Computed values

Crystal, Space group, System, Functional, Calculated smallest direct gap [eV]
RaSe, Fm-3m, on the lattice of RaTe, r2SCAN+rVV10, 2.356